Simulation summary

MgP$_2$ (space group Pna2$_1$, no. 33), gap: HSE06, wavelength: 589, thickness: 500 by r2SCAN with independent particles and HSE06's gap, at 589 nm => refractive index n at 589 nm (below the direct band gap) 2.88, optical birefringence at λ = 589 nm (provided ħω is below the direct bandgap) 0.297
Os$_2$ScZr (space group Fm$\bar{3}$m, no. 225) by r2SCAN meta-GGA => 633 nm reflectivity contrast between light polarizations 0 points, ⟨ε$_2$^inter⟩ (λ = 800–2500 nm) 10.2, average 700–1350 nm optical absorption per particle volume for a small spherical nanoparticle in water 9.0 μm² per μm³, average 400–700 nm optical absorption per particle volume for a small spherical nanoparticle in water 7.6 μm² per μm³
Cu$_2$Hf (space group I4/mmm, no. 139), spin-orbit: if heavy by Ziman's formula (on r2SCAN's electron-phonon coupling, with PBEsol's spin-orbit correction) => d ln ρ$_e$-ph/dT at T = 300 K (r2SCAN, SOC-corrected where applicable) 0.350 % per K
Cd$_3$MgS$_4$ (space group I$\bar{4}$2m, no. 121) by r2SCAN meta-GGA => bulk modulus K 60 GPa
CrGaO$_3$(0001) surface (space group R$\bar{3}$, no. 148) by r2SCAN meta-GGA => surface energy σ 1.19 J m⁻²
CsF$_6$FeMn (space group Imma, no. 74) by r2SCAN+U => mean atomic volume 16.6 Å^3/atom
Al$_3$Fe$_4$Ga (space group Pmmm, no. 47) by r2SCAN meta-GGA => shear elastic modulus 80 GPa, Young's modulus of elasticity 202 GPa
Co$_4$PrTh (space group R3m, no. 160) by r2SCAN meta-GGA (remark: 4f moments left out) => highest magnetic moment on any atom 1.61 μB, magnetization 0.00 T, magnitude of the spin polarisation of the Fermi-level density of states 0.00 %
LiNbO3-type lithium tantalate by the Bethe-Salpeter equation (on r2SCAN's bands, from G0W0's gap) => computed energy of the lowest optically active exciton (with E$_g$ from G0W0) 5.42 eV
rhombohedral K$_2$O$_3$Sn$_2$ (space group R$\bar{3}$m, no. 166) by HSE06 hybrid DFT => computed minimum direct band gap 1.73 eV
YAB (YAB) (space group R32, no. 155) by the Bethe-Salpeter equation (on r2SCAN's bands) => lowest singlet exciton binding energy from the Bethe–Salpeter equation 1.439 eV, energy of the first bright exciton relative to the lowest singlet exciton 176 meV, splitting between the lowest singlet and the first non-dark singlet 176 meV, total oscillator strength of the lowest bright exciton 0.33 per nm³, lowest bright exciton oscillator strength for optimally polarised light 0.5 per nm³, energy of the lowest singlet exciton relative to the lowest triplet 183.0 meV
MgN$_2$Ti(100) surface (space group I4$_1$/amd, no. 141) by r2SCAN meta-GGA => surface energy σ 1.14 J m⁻²
Ba$_4$Fe$_2$I$_5$Se$_4$ (space group I4/m, no. 87) by HSE06 hybrid DFT => computed minimum direct band gap 2.21 eV
Mn$_9$O$_{16}$Zn$_3$ (space group P$\bar{4}$m2, no. 115) by r2SCAN+rVV10 => shear elastic modulus 57 GPa, Young's modulus of elasticity 153 GPa
AlCr$_3$Li$_4$O$_8$ (space group P2/m, no. 10) by r2SCAN+U => magnetic moment per atom 0.00 Bohr magnetons per atom
CrO$_6$ScTe (space group P321, no. 150) by Slack's formula on r2SCAN's elastic constants => phonon thermal conductivity at T = 300 K (Slack model) 7.32 W/m-K
CdGa4Sb4S (space group R3m) by Boltzmann equation in r2SCAN+rVV10 => r2SCAN BTE coherent share of κ$_{lat}$ at 300 K 0.68 %, r2SCAN Boltzmann-transport lattice thermal conductivity anisotropy (highest/lowest direction) at 300 K 1.52, smallest principal value of the lattice thermal conductivity tensor at 300 K from the Boltzmann transport equation with r²SCAN 9.44 W/m-K, r2SCAN BTE mode-averaged phonon linewidth normalized by frequency at 300 K 0.85 %, average κ$_{lat}$ (r2SCAN+vdW, 300 K) 12.7 W/m-K
AsBe$_2$Ge$_2$P$_3$ (space group C2, no. 5) by r2SCAN+rVV10 => mass density 3.83 g/cm^3, formation energy with respect to competing phases 3 meV atom⁻¹, energy of cohesion 4.02 eV atom⁻¹
Ca$_2$LaRh (space group Pnma, no. 62) by r2SCAN meta-GGA => mass density 4.27 g/cm^3, formation energy with respect to competing phases 7 meV atom⁻¹, energy of cohesion 3.79 eV atom⁻¹, D(E$_F$) 0.54 per eV per atom
Cu$_2$PtSc$_3$ (space group P$\bar{3}$m1, no. 164), pair: Cu Pt by a learned potential => lowest two-atom swap energy from a machine-learned potential (MLIP-relaxed cells, no DFT relaxation) -0.01 eV, machine-learned potential energy difference, lowest competing ordering minus the given structure, in cells relaxed by that potential and not by DFT (smallest cells, or any size if clearly below that structure) -6 meV atom⁻¹
CaNi$_5$Si$_2$ (space group Immm, no. 71) by phonons alone in r2SCAN, at 300 K => r2SCAN electron mean free path at 300 K, including any spin-orbit correction 8.3 nm, electron-phonon resistivity ρ$_e$-ph at T = 300 K 18.98 μΩ cm
MnP-type nickel monosilicide by r2SCAN meta-GGA => median-to-maximum ratio of the plasma frequencies along the three principal axes 0.96, solar absorptance of a flat surface 47 %, visible light transmittance of a film 10 nm thick 21.8 %, −ε$_1$/ε$_2$ at 555 nm 0.00, reflectance at 555 nm 51 %, 555 nm reflectivity contrast between light polarizations 6 points
Na2Pd6B (space group Fm-3m) by r2SCAN meta-GGA => mass density 8.52 g/cm^3, formation energy with respect to competing phases -3 meV atom⁻¹, energy of cohesion 3.92 eV atom⁻¹, D(E$_F$) 0.40 per eV per atom
barium cadmium tantalate (space group P$\bar{3}$m1, no. 164) by r2SCANh => computed bandgap 4.96 eV
AlCo$_4$Mn$_3$ (space group I4/mmm, no. 139) by phonons alone in PBEsol, with the spins held in order, at 300 K => electron-phonon resistivity ρ$_e$-ph at T = 300 K 37.39 μΩ cm
GaLiZn$_3$ (space group Cmcm, no. 63) by r2SCAN meta-GGA => bulk modulus K 64 GPa
La$_2$NSb (space group P4/nmm, no. 129) by r2SCAN+rVV10 => magnetic moment per atom 0.00 Bohr magnetons per atom
Ho₃FeO₆ (space group R3̄, No. 148) by Boltzmann equation in r2SCAN => r2SCAN BTE coherent share of κ$_{lat}$ at 300 K 5.84 %, r2SCAN BTE mode-averaged phonon linewidth normalized by frequency at 300 K 2.22 %
Ni$_2$Te (space group P4/nmm, no. 129), treated as non-magnetic by r2SCAN+rVV10 => mean atomic volume 14.6 Å^3/atom
AlInSb$_2$ (space group I$\bar{4}$2d, no. 122) by HSE06 hybrid DFT => computed bandgap 1.26 eV
Y4CN (space group Imma) by r2SCAN meta-GGA => bulk modulus K 79 GPa
Ba$_2$CuGa (space group R3m, no. 160) by DFT-LDA => magnetic moment per atom 0.00 Bohr magnetons per atom